First-principles data

## amorphous SiO₂ with 4.1 F atoms/nm², surface O atom (bonded to Si, and to O of the adsorbate; 2.0 Å below the adsorbate-free surface's top heavy atom) beside adsorbed atomic O, coverage 0.69 × 10¹⁴ cm⁻²
r2SCAN+rVV10 results
remark: one small patch, and a learned potential made the glass; the surface is metastable, as it has a lower form; a bond of the surface opens
d(O–Si): 1.65 Å
length of the O–O bond to the adsorbate: 1.46 Å

## Si(100)-(2×1) with every dimer capped by one OH and one H, the OH groups aligned on one side of the row, surface O atom (bonded to 2 Si; 0.9 Å below the adsorbate-free surface's top heavy atom) beside reacted GeCl4 (split into Cl3Ge (on Si) and Cl (on Si)), coverage 0.85 × 10¹⁴ cm⁻²
r2SCAN+rVV10 results
remark: the surface is metastable, as it has a lower form; includes a rearrangement of the slab; other products may be lower
d(O–Si): 1.65 Å